Calculated properties

C2N2Te in Cmce | r2SCAN+D3(BJ) | onset of strong absorption (10 per μm) 4.217 eV | reflectance at 589 nm 10.47 % | refractive index at 589 nm 1.957 | extinction coefficient at 589 nm 0.000 | refractive index at 193 nm 2.057 | extinction coefficient at 193 nm 1.316
Ca4As2ClI in R-3m, R-3m order with 20% unlike pairs | HSE06 | calculated band gap 2.11 eV
stannite-type CuMn2InSe4 in I-42m, +1% uniaxial strain along [110], other dimensions held | r2SCAN+rVV10 | hole mass (harmonic mean over directions) 1.547 m_e | largest spin moment on one atom 4.344 μB | energy relative to the unstrained cell 0.648 meV/atom | uniaxial stress, positive in tension 0.858 GPa
C10Br8 in P2_1/c | rVV10 | mean electron effective mass 1.23 electron masses
Co5Al4Pb in P4/mmm | HISS | calculated band gap 0.00 eV
TiNb3SSe7 in P3m1 | N12 | density of states within about 0.4 eV of the Fermi level 0.518 states/eV per atom
TaSeS in Pm | LAK (remark: doubtful: it includes the strain energy of another functional's geometry) | formation energy -1.00 eV per atom
ordered W0.75Mo0.25Se1.5Te0.5 in Pmm2, shear strain of +2.25% between the [010] and [001] directions | HSE06@PBE | calculated smallest direct gap 1.325 eV